DFT results

Task: estimate the PBE result for the indium gallium aluminum sulfide InGaAl2S6 [R3, No. 146].
Answer: computed band gap 1.20 eV

Q: What does PBEsol give for TiSiC2 [R3m, No. 160] (ε = +1.6% along [0001], all other strain components zero) (remark: doubtful)?
A: The electron effective mass is 0.80 electron masses.

Q: What does MACE-MPA-0 (machine-learned potential) give for intermetallic W4Mo3 [I4mm, No. 107]?
A: The elastic constant C11 is 316.2 GPa, the elastic constant C12 is 216.1 GPa, the elastic constant C13 is 154.7 GPa, the elastic constant C33 is 417.3 GPa and the elastic constant C44 is 34.95 GPa.

Q: What does r2SCAN give for Ti3P2S3 [P-62m] (-0.5% biaxial strain in the (0001) plane)?
A: The density of states within about 0.2 eV of the Fermi level is 0.207 states/eV per atom.

Task: estimate the LDA result for Cd2SiGeO6 [R3, No. 146].
Answer: formation energy -2.17 eV per atom

Q: What does PET-OMat-S (machine-learned potential) give for Mo3Ru3Co [R3m] (+3% biaxial strain in the (0001) plane)?
A: The energy relative to the unstrained cell is 34.57 meV/atom and the mean in-plane stress, positive in tension is 12.09 GPa.

Task: estimate the r2SCAN result for Si7C [Amm2, No. 38] (under biaxial strain of -1.2% in the (001) plane).
Answer: longest distance from Si to its first shell of neighbours 2.379 Å and strain normal to the (001) plane 0.872 %

Task: estimate the PBEsol result for Sn2Si3Ge5 [I-4m2] (-2.4% biaxial strain in the (001) plane).
Answer: lattice constant a 3.973 Å, lattice constant c 29.41 Å, density 4.900 g/cm³, mean distance to the nearest neighbour 2.437 Å, shortest distance from Si to its first shell of neighbours 2.400 Å and longest distance from Si to its first shell of neighbours 2.413 Å

Q: What does PBE give for the calcium vanadium niobium oxide Ca2VNbO6 [P4/mmm, No. 123]?
A: The magnetic moment is 0.16 μB per atom.

Q: What does r2SCAN give for MnCuTe2 [P-3m1]?
A: The density of states within about 0.2 eV of the Fermi level is 0.328 states/eV per atom, the mean Fermi velocity is 6.335 10⁵ m/s, the spin polarisation near the Fermi level is 76.46 % and the largest spin moment on one atom is 4.115 μB.

In the lab, unstrained Fe0.5Ni0.5 (alloy, Fm-3m) shows a saturation moment per atom of 1.56 μB (single crystal, 300 K, disordered, volume magnetization).
Q: What does LDA give for L10 FeNi [P4/mmm] (+2% biaxial strain in the (001) plane)?
A: The magnetic moment is 1.58 μB per atom.

Q: What does r2SCAN give for SnHf2GeO8 [Immm, No. 71] (under biaxial strain of +1% in the (100) plane)?
A: The energy relative to the unstrained cell is 2.716 meV/atom and the mean in-plane stress, positive in tension is 3.690 GPa.

Task: estimate the r2SCAN result for intermetallic ReRu [P3m1, No. 156] (remark: doubtful: it includes the strain energy of another functional's geometry).
Answer: formation energy -0.06 eV per atom

Q: What does rev-vdW-DF2 give for Al2GaBN4 [Pmm2, No. 25] (at 8 GPa)?
A: The electron effective mass is 0.31 electron masses.

Q: What does r2SCAN give for the platinum bismuth antimonide PtBiSb [R3, No. 146] (ε_biax = -1.5% in the (0001) plane, all other strains zero)?
A: The density of states within about 0.4 eV of the Fermi level is 0.215 states/eV per atom, the energy relative to the unstrained cell is 8.283 meV/atom and the mean in-plane stress, positive in tension is -3.804 GPa.

Q: What does EAM (force field) give for intermetallic Cu3Al5 [Pmm2, No. 25] (uniaxial strain ε = -2.25% along [001])?
A: The energy relative to the unstrained cell is 3.589 meV/atom and the uniaxial stress, positive in tension is -3.770 GPa.

Q: What does PBEsol give for VRuO4 [Cmmm] (+2% biaxial strain in the (001) plane)?
A: The density of states within about 0.2 eV of the Fermi level is 0.543 states/eV per atom, the energy relative to the unstrained cell is 10.95 meV/atom and the mean in-plane stress, positive in tension is 9.137 GPa.

Task: estimate the r2SCAN result for the titanium molybdenum nitride TiMoN [I-4m2, No. 119] (under biaxial strain of +1.6% in the (001) plane).
Answer: volume 12.1 Å³ per atom

Q: What does SevenNet-0 (machine-learned potential) give for intermetallic LiNi3Cu3Sn [Amm2, No. 38] (under biaxial strain of -2.4% in the (100) plane)?
A: The volume is 12.1 Å³ per atom.

Q: What does PBE give for Ti4CN3 [P4/mmm, No. 123]?
A: The formation energy is -1.56 eV per atom.

Task: estimate the rev-vdW-DF2 result for the lead tin oxide PbSnO2 [Pma2, No. 28].
Answer: volume 18.8 Å³ per atom

Q: What does PBEsol give for gadolinia [P-4m2, No. 115]?
A: The lowest optical phonon at the zone centre (negative if imaginary) is 99.70 cm⁻¹.

Q: What does LDA give for WVO4 [Cmmm] (+2% biaxial strain in the (001) plane)?
A: The longest distance from V to its first shell of neighbours is 1.937 Å and the strain normal to the (001) plane is -1.496 %.

Task: estimate the Stillinger-Weber (force field) result for Zn3S2Te [I-4m2, No. 119] (ε_biax = -4.5% in the (001) plane, all other strains zero).
Answer: lowest optical phonon at the zone centre (negative if imaginary) 93.22 cm⁻¹